When the band of the antisymmetric Si-N stretch of N bonded to Hf and two Si (one mode per cell) at the reacting site after the step N-H* + N-Hf(NH2)3* → (N)2Hf(NH2)2* + NH3 (earlier: HfCl4 binds at N-H and loses Cl as HCl, then NH3 replaces the grafted group's Cl with NH2, releasing HCl (three times)) on β-Si$_{3}$N$_{4}$(0001) functionalized with NH$_{2}$ at 6.0/nm² and NH at 6.0/nm² (1.5 nm² cell) is calculated with r²SCAN+rVV10 (remark: the product may have lower forms), the average length of the stretching bonds is 1.674 Å and the interatomic force constant along the bond axis, from the Cartesian Hessian is 23.4 eV/Å².

When the band of the symmetric C-H stretch of CH3 bonded to Ir (one mode per cell) at the reacting site after the step Pt(MeCp)Me3 → Pt(MeCp)Me2* + Me* on uncovered (111) face of iridium (1.0 nm² cell) is calculated with PBEsol (remark: other bonds also changed, which the equation doesn't show; the product may have lower forms), the average length of the stretching bonds is 1.103 Å.

When the band of the antisymmetric C-H stretch of CH3 bonded to C (4 modes per cell) at the reacting site before the step O-AlMe(OiPr)* + H2O → O-Al(OH)(OiPr)* + CH4 (earlier: AlMe2(OiPr) monomer binds at O-H and loses Me as CH4) on amorphous InGaZnO4 with 6.9 OH per nm² (1.2 nm² cell) is calculated with r²SCAN+rVV10 (remark: one small patch, and a learned potential made the glass), the average length of the stretching bonds is 1.094 Å and the interatomic force constant along the bond axis, from the Cartesian Hessian is 29.7 eV/Å².

We ran PBEsol on the band of the O-H stretch of hydrogen-bonded OH bonded to two Hf and Mo (one mode per cell) at the reacting site after the step N-H* + MoO2Cl2 → N-MoO2Cl* + HCl on aminated monoclinic HfO$_{2}$(001) bearing 3.8 μ-NH$_{2}$ and 3.8 μ-OH per nm² (1.1 nm² cell) (remark: the product may have lower forms) and found that its average length of the stretching bonds is 0.986 Å.

When the band of the C-C stretch of CH3 bonded to C (mixed with the bend of CH bonded to two C and two Mo; C-C stretch of C bonded to three C and Mo; one mode per cell) at the reacting site after the step Pt(MeCp)Me3 → Pt(MeCp)Me2* + Me* on uncovered (110) face of molybdenum (1.1 nm² cell) is calculated with rev-vdW-DF2 (remark: other bonds also changed, which the equation doesn't show; the product may have lower forms), the average length of the stretching bonds is 1.503 Å.

We ran r²SCAN+rVV10 on the band of the symmetric W-O stretch of O bonded to three W (one mode per cell) at the reacting site after the step MoO2Cl2 → MoOCl2* + O* on uncovered (110) face of tungsten (1.1 nm² cell) (remark: the product may have lower forms) and found that its average length of the stretching bonds is 2.036 Å and its interatomic force constant along the bond axis, from the Cartesian Hessian is 9.6 eV/Å².

When the band of the Mo-O stretch of O bonded to Mo (one mode per cell) at the reacting site after the step O-MoOCl3* + NH3 → O-MoOCl2(NH2)* + HCl (earlier: MoOCl4 binds at O-H and loses Cl as HCl) on α-cristobalite SiO$_{2}$(101) with a single-silanol density of 4.9 nm⁻² (1.6 nm² cell) is calculated with r²SCAN+rVV10 (remark: the product may have lower forms), the average length of the stretching bonds is 1.652 Å and the interatomic force constant along the bond axis, from the Cartesian Hessian is 56.3 eV/Å².

We ran rev-vdW-DF2 on the band of the Si-H stretch of SiH bonded to three Si (one mode per cell) beside the reacting site before the step H2O(g) → OH* + H* (at two bonded surface atoms (bare Si and bare Si)) on (110)-oriented silicon with hydrogen surface termination outside the reaction site (1.3 nm² cell) and found that its average length of the stretching bonds is 1.509 Å.

When the band of the antisymmetric Mo-F stretch of F bonded to Mo (3 modes per cell) at the reacting site before the step O-MoF5* + H2O → O-MoF4(OH)* + HF (earlier: MoF6 binds at O-H and loses F as HF) on hydroxylated α-Al2O3(0001), with 15.3 bridging OH per nm² (1.4 nm² cell) is calculated with r²SCAN+rVV10, the average length of the stretching bonds is 1.883 Å and the interatomic force constant along the bond axis, from the Cartesian Hessian is 18.6 eV/Å².

When the band of the P-H stretch of PH bonded to Ga, In and P (one mode per cell) at the reacting site before the step Zn(CH3)2(g) + H* → ZnCH3* + CH4(g) (at a surface P atom; with one H on each dimer) on H-capped In$_{0.5}$Ga$_{0.5}$P(001)-(2×2) (1.3 nm² cell) is calculated with PBEsol, the average length of the stretching bonds is 1.428 Å.

When the band of the O-C stretch of CH3 bonded to O (one mode per cell) at the reacting site after the step MeOH → OMe* + H* (MeOH dissociates at a bond to H) on Ru(0001), with a quarter layer of O in hcp hollows (2×2) (1.0 nm² cell) is calculated with PBEsol (remark: the product may have lower forms), the average length of the stretching bonds is 1.427 Å.

We ran PBEsol on the band of the symmetric Hf-N stretch of N bonded to two C and Hf (mixed with the rock of CH3 bonded to N; symmetric N-C stretch of CH3 bonded to N; one mode per cell) at the reacting site after the step O-H* + Hf(NMe2)4 → O-Hf(NMe2)3* + HNMe2 on AlN(10-10), with one OH on each top Al and one H on each top N (0.9 nm² cell) (remark: the product may have lower forms) and found that its average length of the stretching bonds is 2.055 Å.

We ran PBEsol on the band of the Si-Al stretch of Al bonded to two Al, C, N and Si (one mode per cell) at the reacting site after the step SiMe3* → SiMe2* + Me* (earlier: SiMe3(NMe2) dissociates at its bond to NMe2) on bare Al(111) (1.1 nm² cell) (remark: the product may have lower forms) and found that its average length of the stretching bonds is 2.504 Å.

When the band of the symmetric N-C stretch of CH3 bonded to N (one mode per cell) at the reacting site after the step SiMe3(NMe2) → SiMe3* + NMe2* on uncovered (100) face of copper (1.0 nm² cell) is calculated with rev-vdW-DF2 (remark: the product may have lower forms), the average length of the stretching bonds is 1.468 Å.

When the band of the O-H stretch of hydrogen-bonded OH bonded to two Zr (4 modes per cell) on hydroxylated m-ZrO$_{2}$(001) (7.5 μ-OH per nm²) (1.1 nm² cell) is calculated with r²SCAN+rVV10, the average length of the stretching bonds is 0.976 Å, the interatomic force constant along the bond axis, from the Cartesian Hessian is 42.7 eV/Å² and the hydrogen-bonded H···O separation is 2.06 Å.